Computed values

formula	system	method	remark	total fluorine spin population [electrons]	total hafnium spin population [electrons]	total oxygen spin population [electrons]
m-hafnium oxide	defect pair of a substitutional F impurity at the O site and F at an interstitial site (F_O–F_i), charge +1, spin 1/2, on the O site with 3 Hf at a mean 2.08 Å, about C1 symmetry	r2SCAN on HSE06 geometries	a lower, rearranged state exists	0.08	-0.02	0.94